Calculated properties

We ran r²SCAN on r²SCAN+rVV10 geometries on an O atom (in a molecule with no bond to the surface; bonded to H and C; accepting 2 H bonds from O, donating an H bond to O) of intact adsorbed MeOH on α-cristobalite SiO2(101) slab with single (Q3) silanols at a coverage of 4.9 nm⁻² (coverage = 0.61/nm2) and found that its Bader atomic charge q(O) in the electronic ground state is -1.21 e, its QTAIM charge of O in the presence of the core hole, including the hole's charge is -0.72 e and its number of electrons gained by the adsorbate on core-hole formation from Bader analysis, which overestimates the charge transfer is 0.13. When a H interstitial defect complexed with F substituting for O in monoclinic hafnia [P21/c, No. 14] (q = 0, 3-fold coordinated O site, host O–Hf bond lengths 2.04–2.14 Å) is calculated with r2SCAN, the 2-atom average of the O net atomic charge (Bader) at 2.9 Å from the defect center is -1.31 e, the Bader charge of one O atom 3.0 Å from the defect center is -1.30 e, the Bader charge of one Hf atom 3.0 Å from the defect center is 2.61 e, the Bader charge of one Hf atom 3.1 Å from the defect center is 2.65 e, the Bader charge of one O atom 3.2 Å from the defect center is -1.34 e and the Bader charge of one O atom 3.4 Å from the defect center is -1.29 e.